formula; case; method; remark; result
O-transfer step from adsorbed WO2F to the W(110) surface, WO2F* → WOF* + O*; -; harmonic transition-state theory on optB88-vdW//rev-vdW-DF2; the same calculation in rev-vdW-DF2 missed its lab check on barriers; "log10 of the forward rate coefficient in s⁻¹ at 200 °C 12.0; log10 of the forward rate coefficient in s⁻¹ at 300 °C 12.2; log10 of the forward rate coefficient in s⁻¹ at 400 °C 12.3; log10 of the reverse rate constant in s⁻¹ at 300 °C, per site at unit coverages 6.1"
α-cristobalite SiO2(101) at a hydroxyl coverage of 4.9 nm⁻² (one OH per silanol Si); "reaction O-SiHMe2* + H → O-SiMe2* + H2 (hydrogen abstraction by a radical; following O-H* + SiH2Me2 → O-SiHMe2* + H2; the grafted Si is bonded to one O of the surface), simulation box cross-sectional area: 1.63 nm2"; HSE06-D3(BJ)//r²SCAN+rVV10 with a ωB97M-V cluster correction; "not checked against measurements; no saddle was found"; effective activation barrier E_eff (maximum height of any state above any preceding state, desorption included) 0.03 eV
a-InGaZnO4 at a low density of 4.75 g/cm³; O atom (bonded to 2 Ga and 1 Zn at 1.88 to 1.97 Å), defect-free quenched configuration #4; DFT (r2SCAN); "such values missed their lab check; a learned potential made the glass"; "¹⁷O C_Q 4.22 MHz; asymmetry parameter of the nuclear quadrupole interaction 0.73"
Mo at the (10-13)[1-210] symmetric tilt grain boundary in hcp Ru; substituting on the most compressed Ru site, one solute atom per 0.67 nm²; DFT (r2SCAN); this method missed its lab check; segregation energy ΔE_seg from a bulk Ru substitutional site (negative if bound) 0.09 eV
isolated neutral Kr–Hf atom pair; lowest electronic state found, classical scattering, repulsive part of the potential, vs. center-of-mass energy; scalar-relativistic LDA; not checked against measurements; "diffusion cross section at 100 eV 5.04 Å²; diffusion cross section at 300 eV 3.16 Å²; diffusion cross section at 1000 eV 1.76 Å²; diffusion cross section at 3000 eV 0.980 Å²"
Ti(NMe2)4 adsorbed on hydroxylated anatase TiO2(001), with 4.7 terminal OH per nm²; coverage 0.78 per nm², reacted: TiC8H25N4 (with H from the surface, on O); rev-vdW-DF2//r²SCAN+rVV10; "not checked against measurements; the real surface's reconstruction is left out; other products may be lower"; ΔE_ads, reactive, from the gas phase (exothermic < 0) -1.89 eV
monoclinic HfO2; Cu interstitial defect, spin-polarized, total moment 1 μB at charge state +2 and 0 μB at charge state +1; DD-r²SCAN; such values missed their lab check; "vertical emission energy for radiative capture of an electron by the defect in charge state +2 2.04 eV; optical ionization energy (vertical) for electron detrapping from charge +1 5.52 eV"
silicon (111) surface with one Si–H bond per top-layer atom; reaction Si-H* + SiH2(NEt2)2 → Si-SiH2(NEt2)* + HNEt2 (ligand exchange on a hydrogen-ended surface), simulation box cross-sectional area: 1.15 nm2; r²SCAN+rVV10; not checked against measurements; "energy of adsorption of the unreacted species (exothermic taken as negative) -0.55 eV; reaction energy after byproduct desorption, relative to the separated reactants 0.22 eV; ΔE from infinitely separated reactants to infinitely separated products for the best of the sites tested 0.15 eV; ΔE (separated reactants → adsorbed products, before desorption) -0.16 eV; desorption energy of the gas-phase product 0.37 eV"